Calculated properties

LaInF6 (Fm-3m) by r²SCAN -> average electron effective mass 0.78 m₀
SrCa3TeS3 (Amm2) by r2SCAN+D3(BJ)-ATM (remark: doubtful) -> average electron effective mass 0.39 m₀
K2Sn2TeSe5 (P1) by r²SCAN (remark: doubtful) -> average electron effective mass 0.72 m₀
ScAgO2 (P63/mmc) by r²SCAN -> average electron effective mass 0.59 m₀
InAl2P2As (I-4m2) by GGA-PBEsol (remark: doubtful) -> average electron effective mass 0.33 m₀
NaRhS2 (P-3m1) by TASK (remark: doubtful) -> average electron effective mass 0.49 m₀
Ba4PbO5 (I4) by r²SCAN -> average electron effective mass 0.71 m₀
Rb2AuBr (Fm-3m) by r²SCAN -> average electron effective mass 0.51 m₀
LuGaB2O6 (R-3) by LDA -> average electron effective mass 0.66 m₀
BaSnSb2O8 (P-3m1) by WC -> average electron effective mass 0.33 m₀
In2Ga5P4As3 (Cm) by LDA -> average electron effective mass 0.05 m₀
LuGaO3 (R-3c) by WC -> average electron effective mass 0.37 m₀
Au4ZrS4 (I-42m) by HSE -> average electron effective mass 0.19 m₀
Be2CdSe2Te (Cmc21) by r²SCAN -> average electron effective mass 0.36 m₀
LiAg3ZrSe4 (P-43m) by r²SCAN -> average electron effective mass 0.30 m₀
ordered Zn0.5Hg0.5Se (Cmmm) by r²SCAN -> average electron effective mass 0.05 m₀
BaGaInS4 (P4/nbm) by r²SCAN -> average electron effective mass 0.43 m₀
SrInAlTe4 (P4/nbm) by r²SCAN -> average electron effective mass 0.24 m₀
ordered In0.6Ga0.4N (I-4m2) by r²SCAN -> average electron effective mass 0.06 m₀
MgScIrSn (F-43m) by MS0 -> average electron effective mass 0.27 m₀
ordered PbS0.75Se0.25 (Pmmm) by MS-PBEl (remark: doubtful) -> average electron effective mass 0.17 m₀
BaAs2B2O7 (R32) by GGA-PBEsol -> average electron effective mass 0.88 m₀
ordered GaP0.2As0.8 (I-4m2) by rev-vdW-DF2 (remark: doubtful: the gap is so narrow that the bands may be inverted) -> average electron effective mass 0.02 m₀
NaCuMgSnSe4 (I-4) by HSE -> average electron effective mass 0.18 m₀